First-principles data

Compound	Symmetry	Case	experiment	Theory	Remark	Result
OsPr2NaO6	P2_1/c, No. 14	-	-	r²SCAN	-	phonon free energy at 50 K 59 meV/atom; phonon free energy at 100 K 57 meV/atom; phonon free energy at 200 K 47 meV/atom; phonon free energy at 298 K 28 meV/atom; phonon free energy at 600 K -67 meV/atom; phonon free energy at 1000 K -249 meV/atom
MgCu2S2	P-3m1, No. 164	hole carriers	-	HSE06+SOC	-	Seebeck coefficient (1e+18 cm⁻³ doping, 900 K) 736 uV/K; Seebeck coefficient (1e+19 cm⁻³ doping, 900 K) 538 uV/K; Seebeck coefficient (1e+20 cm⁻³ doping, 900 K) 344 uV/K; Seebeck coefficient (1e+21 cm⁻³ doping, 900 K) 177 uV/K
MgO	Fm-3m	-	static permittivity 9.8 (bulk)	r²SCAN	-	orientationally averaged static dielectric constant ε(0) 9.9; mean polar optical phonon energy 89 meV; average phonon energy 49 meV
Sr5Se4S	I4/mmm	holes	-	r2SCAN+SOC	-	maximum PF/τ at 300 K 5.3 ×10¹⁰ W/(m K² s); maximum PF/τ at 600 K 13 ×10¹⁰ W/(m K² s); maximum PF/τ at 900 K 28 ×10¹⁰ W/(m K² s)
Mn3SiS2F6	C2, No. 5	T = 300 K	-	r2SCAN+U	-	phonon thermal conductivity in the a direction inside one 100 nm grain 0.97 W m-1 K-1; phonon thermal conductivity in the b direction inside one 100 nm grain 0.92 W m-1 K-1; κL ∥ c (within one 100 nm grain) 1.6 W m-1 K-1
PuBr3-type NdBr3	-	T = 600 K	-	r2SCAN+rVV10	-	κL along a 1.5 W m-1 K-1; lattice contribution to the b-axis thermal conductivity 0.36 W m-1 K-1; κL along c 1.2 W m-1 K-1
SnLa2SrO6	R-3, No. 148	T = 300 K	-	r²SCAN	-	phonon thermal conductivity in the a direction inside one 100 nm grain 2.5 W m-1 K-1; phonon thermal conductivity in the b direction inside one 100 nm grain 2.5 W m-1 K-1; κL ∥ c (within one 100 nm grain) 1.8 W m-1 K-1
tetragonal Pb3O4	-	-	-	r²SCAN	-	phonon free energy at 50 K 45 meV/atom; phonon free energy at 100 K 41 meV/atom; phonon free energy at 200 K 23 meV/atom; phonon free energy at 298 K -5 meV/atom; phonon free energy at 600 K -128 meV/atom; phonon free energy at 1000 K -348 meV/atom
double perovskite IrMgGd2O6	-	-	-	r²SCAN	-	arithmetic mean of the phonon frequencies 331 cm^-1; first-moment Debye temperature 635 K; width of the largest phonon bandgap 37 cm^-1; zero-point energy 61.6 meV/atom; specific isochoric heat capacity cv at T = 298 K 0.314 J/g·K
SnO4Se	Ima2, No. 46	-	-	r²SCAN	-	specific isochoric heat capacity cv at T = 298 K 0.429 J/g·K
CaSr2S3	Immm, No. 71	-	-	r2SCAN+rVV10 and r2SCAN	-	Fröhlich coupling constant α for holes 2.29; Eb (hole polaron) 89 meV; m* (hole polaron) 1.4 m₀; mean polar LO phonon energy 38 meV
In2Te5(I)	-	-	-	r2SCAN+rVV10	without LO-TO splitting	highest Γ-point phonon frequency 203 cm^-1
TiLu2O5	Pnma, No. 62	-	-	r²SCAN	-	specific isochoric heat capacity cv at T = 298 K 0.321 J/g·K
1T-PtS2	P-3m1	-	-	r2SCAN+rVV10	-	averaged Pt self-IFC 348 N/m; averaged S self-IFC 183 N/m
NiVO4	C2/m	at 600 K	-	r2SCAN+U	-	κ_lat 4.9 W m-1 K-1; monoisotopic lattice thermal conductivity 4.9 W m-1 K-1; lattice thermal conductivity κL for 100 nm grains 3.7 W m-1 K-1; lattice thermal diffusivity 1.5 mm²/s; volumetric heat capacity at constant volume 3.39 MJ/(m³ K); anharmonic linewidth/frequency (heat-capacity-weighted, %) 4.6
LiCa2C3H	P4/mbm	electrons	-	HSE06+SOC	-	Seebeck coefficient (1e+18 cm⁻³ doping, 300 K) -570 uV/K; Seebeck coefficient (1e+19 cm⁻³ doping, 300 K) -372 uV/K; Seebeck coefficient (1e+20 cm⁻³ doping, 300 K) -179 uV/K; Seebeck coefficient (1e+21 cm⁻³ doping, 300 K) -49 uV/K
Li3P7	P2_12_12_1, No. 19	hole carriers	-	HSE06+SOC	-	maximum PF/τ at 300 K 5.9 ×10¹⁰ W/(m K² s); maximum PF/τ at 600 K 13 ×10¹⁰ W/(m K² s); maximum PF/τ at 900 K 17 ×10¹⁰ W/(m K² s)
KHSeO3	P-1, No. 2	-	-	r²SCAN	-	specific isochoric heat capacity cv at T = 298 K 0.629 J/g·K
V2Fr3Br9	P6_3/mmc, No. 194	-	-	r2SCAN+U+rVV10	-	m(V) 1.82 μB
AgYBaTe3	P2_1/m, No. 11	-	-	r2SCAN and r2SCAN+rVV10	-	highest LO frequency of the IR-active modes 190 cm^-1
Bi2O5Te	Aem2, No. 39	-	-	r2SCAN+rVV10 and r2SCAN	-	C11 82.1 GPa; C12 35.2 GPa; C13 33.7 GPa; C22 93.5 GPa; C23 36.5 GPa; C33 106 GPa
Ca2PN3	Cmce, No. 64	-	-	r²SCAN	-	one-dimensional r.m.s. amplitude of vibration of calcium atoms at 0 K 0.046 angstrom; one-dimensional r.m.s. amplitude of vibration of phosphorus atoms at 0 K 0.038 angstrom; one-dimensional r.m.s. amplitude of vibration of nitrogen atoms at 0 K 0.055 angstrom
NbAlCa2O6	P2_1/c, No. 14	T = 300 K	-	r²SCAN	-	κ_lat 6.6 W m-1 K-1; monoisotopic lattice thermal conductivity 6.7 W m-1 K-1; lattice thermal conductivity κL for 100 nm grains 4.8 W m-1 K-1; lattice thermal diffusivity 2.3 mm²/s; volumetric heat capacity at constant volume 2.83 MJ/(m³ K); anharmonic linewidth/frequency (heat-capacity-weighted, %) 1.9
ZnO	P6_3mc, No. 186	-	-	r²SCAN	-	powder d_eff 12.2 pm/V; largest nonlinear optical coefficient d with fundamental and second harmonic polarised in the same direction 24.0 pm/V; Miller's delta 0.299 pm/V
V2Ba3Se3S4	P6_3, No. 173	-	-	r2SCAN+rVV10 and PBEsol+U	-	largest squared electromechanical coupling factor for thickness-shear vibration 3.2 %; thin-film piezo coefficient e31f (max.) 0.45 C/m²; maximum piezoelectric energy-harvesting figure of merit (FOM) 1.3 GPa
ZnMgNI	Pnma, No. 62	T = 300 K	-	r²SCAN	-	size of cubic forces relative to harmonic forces in per cent for classical thermal motion 17; Γ_4ph as a percentage of Γ_total for heat-carrying phonons 13; Wigner coherence term as a percentage of total κL 9
Mo3CsS3	P6_3/m, No. 176	-	-	r²SCAN	-	nearest-neighbour bond length d(Mo–S) 2.49 angstrom; nearest-neighbour bond length d(Cs–S) 3.63 angstrom
Dy3InC	Pm-3m	-	-	HSE06	-	intrinsic carrier concentration at 300 K 7.6e+19 per cm³; intrinsic carrier concentration at 600 K 1.1e+20 per cm³; intrinsic carrier concentration at 900 K 1.8e+20 per cm³
SbSiTe3	R-3, No. 148	conduction electrons	-	r2SCAN+SOC	The undoped crystal's own electrons and holes change the coefficient by 10 μV/K or more up to 10¹⁸ per cm³ at 600 K and up to 10¹⁹ at 900 K, and the second set's often at heavier doping and lower temperature too. Those values hang on the gap, and on giving electrons and holes the same relaxation time. r2SCAN usually makes a gap too narrow. HSE06 gives these bands a gap of 0.66 eV	(S²σ/τ)_max at T = 300 K subject to abs(S) ≥ 100 μV/K 2.1 ×10¹⁰ W/(m K² s)
PdSb2S4	P2_1/c, No. 14	conduction electrons	-	r2SCAN+SOC	The undoped crystal's own electrons and holes change the coefficient by 10 μV/K or more up to 10¹⁹ per cm³ at 900 K, and the second set's often at heavier doping and lower temperature too. Those values hang on the gap, and on giving electrons and holes the same relaxation time. r2SCAN usually makes a gap too narrow. HSE06 gives these bands a gap of 1.40 eV	Seebeck coefficient (1e+18 cm⁻³ doping, 600 K) -698 uV/K; Seebeck coefficient (1e+19 cm⁻³ doping, 600 K) -507 uV/K; Seebeck coefficient (1e+20 cm⁻³ doping, 600 K) -312 uV/K; Seebeck coefficient (1e+21 cm⁻³ doping, 600 K) -139 uV/K
Rh3Te8	R-3, No. 148	-	-	PBEsol+SOC	-	Drude plasma frequency in the a direction 2.7 eV; ωp (E ∥ c) 1.8 eV
CoNiCaF6	P4_2nm, No. 102	-	-	HSE06	-	ε_inf 2.25; optical refractive index 1.50; birefringence Δn 0.030; normal-incidence reflectance below the band gap 0.040; electronic polarizability 8.07 Å³ per formula unit